Calculated properties

## Nb₃Mn₃YGe₆ in P6mm, No. 183
MACE-MPA-0 (machine-learned potential) results
volume per atom: 17.3 A^3/atom

## AlInPAs in P3m1, No. 156
LDA results
minimum optical phonon frequency ω_min at the Γ point (imaginary modes negative): 59.67 cm⁻¹

## ZnPtSc₂ in Fm3̄m, No. 225
GGA-PBE results
minimum optical phonon frequency ω_min at the Γ point (imaginary modes negative): 68.20 cm⁻¹

## ScSb₃Te₆, 2D sheet
GGA-PBEsol results
remark: doubtful: it includes the strain energy of another functional's geometry
ΔEf: -0.34 eV atom⁻¹

## Fe2Co3Ni2 in I4mm, +3.6% uniaxial strain along [110], other dimensions held
GGA-PBE results
density of electronic states g(E) within roughly 0.2 eV on either side of the Fermi level: 1.006 states/eV per atom
spin polarisation near the Fermi level: -65.32 %
maximum site-projected spin moment: 2.619 μB
strain energy: 9.895 meV per atom
uniaxial normal stress (compression negative): 7.597 GPa

## dipotassium telluride (K₂Te) in Fm3̄m, No. 225, under +4.5% shear between [001] and [110]
AM05 results
remark: doubtful
reciprocal of the direction-averaged inverse hole effective mass: 2.442 m0

## ZnHgS2 in R-3m
MACE-MPA-0 (machine-learned potential) results
remark: without LO-TO splitting
top zone-centre optical mode: 245 cm⁻¹

## rock-salt ScS in Fm-3m, -1.5% biaxial strain in the (110) plane
BLYP results
remark: without LO-TO splitting
top zone-centre optical mode: 301 cm⁻¹

## BC8 elemental tin
GFN1-xTB (tight binding) results
remark: without LO-TO splitting
top zone-centre optical mode: 218 cm⁻¹
lab value: Sn (β-Sn, I41/amd): highest zone-centre phonon 132.5 cm⁻¹ (Γ5 mode, neutron scattering)

## AlKSTe in Pmm2, No. 25
GGA-PBE results
volume per atom: 32.9 A^3/atom

## La2NiO4 in I4/mmm, at 2 GPa
PBE+rVV10L results
density of electronic states g(E) within roughly 0.2 eV on either side of the Fermi level: 0.398 states/eV per atom
spin polarisation near the Fermi level: -73.35 %
maximum site-projected spin moment: 0.894 μB
lab value: La2NiO4 (phase not stated) at ambient pressure: ordered moment 1.68 μB (for Ni, neutron diffraction)

## VHfO₄ in P2₁, No. 4
GGA-PBE results
maximum site-projected spin moment: 0.993 μB